Simulation summary

1. Ga(C6H19N4)(OH)(H2O)2³⁺ (aq), octahedral, singlet, ligand bound by 3 amine N, protonated at amine N; ligand, in any protonation state: triethylenetetramine: B3LYP-D4/C-PCM with no outer waters shortest bond length from Ga to the ligand's amine N 2.090 Å, longest bond length from Ga to the ligand's amine N 2.121 Å, bond length from Ga to hydroxide 1.884 Å, shortest bond length from Ga to water 2.121 Å, longest bond length from Ga to water 2.133 Å